Calculated properties

The ligand transfer F* + AlCl(CH3)2 → CH3* + AlFCl(CH3), which hands CH3 to a top Y atom (originally bonded to 3 O and 3 F) on fluorinated bixbyite Y₂O₃(111), F areal density 3.1 × 10¹⁴ cm⁻² (periodic surface cell, 1.94 nm² in area) was studied in r²SCAN+rVV10 (remark: the ligand ends on another atom), where its C-Y distance in the product between the atoms that were meant to bond equals 5.85 Å.